{"compound": "Mn4V5C3", "space_group": "I4/mmm", "method": "r²SCAN", "modulus of elasticity in shear [GPa]": 116, "elastic modulus (E) [GPa]": 281}
{"compound": "Cu6YO8", "space_group": "Fm-3m", "method": "r2SCAN+U", "bulk modulus B [GPa]": 141}
{"compound": "MnCoBe4", "space_group": "P63mc", "method": "r²SCAN", "largest site-resolved magnetic moment [μB]": 3.13, "magnetization [T]": 0.90, "magnitude of the spin polarization at the Fermi level [%]": 33, "energy change from FM to the most stable non-FM ordering [meV per magnetic atom]": 58.4}
{"compound": "Ru7La3", "space_group": "P-1", "method": "r²SCAN", "formation energy per atom [eV/atom]": 0.01}
{"compound": "TaTe4", "space_group": "P4/nbm", "method": "r2SCAN+rVV10", "remark": "the magnetic order is undecided", "total magnetic moment per atom [μB per atom]": 0.05}
{"compound": "ZrTiO4", "space_group": "Cmmm", "method": "r²SCAN", "total magnetic moment per atom [μB per atom]": 0.00}
{"compound": "Zn6Cd15Ag23S9", "space_group": "P-4m2", "method": "r2SCAN+rVV10", "bulk modulus B [GPa]": 85}
{"compound": "SnBiBa3O4", "space_group": "P-1", "method": "r²SCAN", "volumetric mass density [g/cm³]": 6.42, "decomposition energy (negative if stable) [meV/atom]": 48, "cohesive energy (E_coh) [eV/atom]": 4.80, "D(E_F) [per eV per atom]": 0.05}
{"compound": "Al2Zn2PN5", "space_group": "Pna21", "method": "r2SCAN+rVV10", "formation energy per atom [eV/atom]": -1.06}
{"compound": "YC (yttrium monocarbide)", "space_group": "Pnma", "method": "r2SCAN+rVV10", "volumetric mass density [g/cm³]": 5.00, "decomposition energy (negative if stable) [meV/atom]": 51, "cohesive energy (E_coh) [eV/atom]": 6.45, "D(E_F) [per eV per atom]": 0.27}
{"compound": "MoNi3O6", "space_group": "P-1", "method": "r2SCAN+U", "volumetric mass density [g/cm³]": 5.78, "decomposition energy (negative if stable) [meV/atom]": 82}
{"compound": "NbZrBaSe5", "space_group": "P-1", "method": "r2SCAN+rVV10", "cell volume per atom [Å³/atom]": 26.2}
{"compound": "InTbSb2", "space_group": "P3m1", "method": "r2SCAN+rVV10", "volumetric mass density [g/cm³]": 6.54, "decomposition energy (negative if stable) [meV/atom]": 238}
{"compound": "Ga2Co", "space_group": "P4/mmm", "method": "r²SCAN", "cell volume per atom [Å³/atom]": 14.0}
{"compound": "RuCuS3", "space_group": "R-3c", "method": "r2SCAN+rVV10", "total magnetic moment per atom [μB per atom]": 0.00}
{"compound": "IrPt2O6", "space_group": "P2/m", "method": "r²SCAN", "formation energy per atom [eV/atom]": -0.73}
{"compound": "Y2ScZrO5N", "space_group": "P31m", "method": "r²SCAN", "modulus of elasticity in shear [GPa]": 78, "elastic modulus (E) [GPa]": 202}
{"compound": "β-chromic phosphate", "space_group": "Cmcm", "method": "r2SCAN+U", "formation energy per atom [eV/atom]": -2.47}
{"compound": "CuRu2Mo", "space_group": "Fm-3m", "method": "r²SCAN", "volumetric mass density [g/cm³]": 10.97, "cohesive energy (E_coh) [eV/atom]": 5.41, "D(E_F) [per eV per atom]": 1.194}
{"compound": "In2Tl4Se5", "space_group": "P31m", "system": "(10-12) slab", "method": "r2SCAN+rVV10", "remark": "perhaps lowered by a distortion", "γ_surf [J/m²]": 0.39}
{"compound": "IrCo2Mn", "space_group": "P4/mmm", "method": "r²SCAN", "total magnetic moment per atom [μB per atom]": 1.49}
{"compound": "Na2Si", "space_group": "P3121", "method": "r²SCAN", "cell volume per atom [Å³/atom]": 31.1}
{"compound": "AgNbO4", "space_group": "Pba2", "method": "r²SCAN", "total magnetic moment per atom [μB per atom]": 0.00}
{"compound": "Ba3Sb2P4", "space_group": "P21/c", "method": "r²SCAN", "cell volume per atom [Å³/atom]": 31.1}
{"compound": "MgAg4", "space_group": "I4/m", "method": "r2SCAN+rVV10", "cell volume per atom [Å³/atom]": 17.1}
{"compound": "Sn5Be4As4", "space_group": "F-43m", "method": "a learned potential, harmonic, on a structure that the potential relaxed and DFT didn't", "lowest Γ-point optical phonon frequency from a machine-learned potential (negative if imaginary) [cm-1]": 17, "maximum phonon frequency at Γ from a machine-learned interatomic potential (no NAC) [cm-1]": 672, "MLIP-predicted frequency of the softest cell-doubling mode (negative for an unstable mode) [cm-1]": 5, "largest imaginary phonon frequency from a machine-learning potential (given as negative, 0 if none) [cm-1]": 0, "maximum phonon frequency (machine-learning potential) [cm-1]": 680, "average phonon frequency from a machine-learning interatomic potential [cm-1]": 201}
{"compound": "NiCo", "space_group": "Pmma", "method": "r²SCAN", "formation energy per atom [eV/atom]": -0.02}
{"compound": "Ti3Hf2N4", "space_group": "P-3m1", "system": "(10-13) slab", "method": "r²SCAN", "electron work function [eV]": 2.89}
{"compound": "WMnSrO6", "space_group": "P-1", "method": "r2SCAN+U", "cell volume per atom [Å³/atom]": 13.9}
{"compound": "ZrSr2Se4", "space_group": "Pbam", "method": "r²SCAN", "calculated band gap E_g [eV]": 1.24}
{"compound": "MnCo3Ni4Si4", "space_group": "P63/mmc", "method": "r²SCAN", "total magnetic moment per atom [μB per atom]": 0.00}
{"compound": "TaSc2MgS6", "space_group": "Imma", "method": "r²SCAN", "volumetric mass density [g/cm³]": 3.77, "decomposition energy (negative if stable) [meV/atom]": 38, "cohesive energy (E_coh) [eV/atom]": 5.31}